{"compound": "monoclinic Cs2Si2Se5", "space_group": "C2/c", "method": "r2SCAN+rVV10", "density [g/cm3]": 3.92, "signed distance to the hull of all other phases (positive above) [meV per atom]": -42, "E_coh per atom [eV/atom]": 3.75}
{"compound": "LiMg4Sb3", "space_group": "R-3m", "method": "r2SCAN+rVV10", "density [g/cm3]": 3.86, "E_coh per atom [eV/atom]": 2.71}
{"compound": "tetragonal NaTi2N3", "space_group": "I4/mmm", "method": "r2SCAN", "density [g/cm3]": 3.63, "E_coh per atom [eV/atom]": 5.61}
{"compound": "NbRhP", "space_group": "Pnma", "method": "r2SCAN", "density [g/cm3]": 8.85, "signed distance to the hull of all other phases (positive above) [meV per atom]": -60, "E_coh per atom [eV/atom]": 6.06, "N(EF) [per eV per atom]": 0.59}